First-principles data

Compound, System, Theory, Remark, Result
SiBrCl adsorbed on Si-terminated HfSi(210) (axes b < c < a), -, rev-vdW-DF2, -, shortest adsorbate-to-substrate Cl–Hf bond distance 2.66 Å; shortest adsorbate-to-substrate Si–Hf bond distance 2.57 Å; shortest adsorbate-to-substrate Br–Hf bond distance 2.79 Å; adsorbate Cl–Si bond length 2.27 Å; adsorbate Si–Br bond length 2.46 Å
adsorbed MoCl5 on a fluorinated monoclinic HfO2 (-111) surface carrying 18.3 F atoms per nm², "adsorbed without dissociation, 0.76/nm²", r2SCAN+rVV10, "the surface is metastable, as it has a lower form; a bond of the surface opens", shortest Cl(adsorbate)-Hf(surface) bond length 2.61 Å; shortest Mo(adsorbate)-F(surface) bond length 2.19 Å; largest change in Mo-Cl bond length on adsorption 0.268 Å